DFT results

Calculations on a neutral Y self-interstitial in hexagonal Y$_{8}$CoIn$_{3}$ (P6$_{3}$mc, No. 186) (24-atom supercell, referenced to the pure elements) with DFT-HSE06 (remark: doubtful: it includes the strain energy of another functional's geometry) yield a formation energy of 3.69 eV.

With r2SCAN-L, we obtain for a neutral Pd vacancy (site 2 of 3) in MoPd5 (Cmmm) (36-atom cell, Mo-rich) (remark: doubtful: it includes the strain energy of another functional's geometry) a formation energy of 1.34 eV.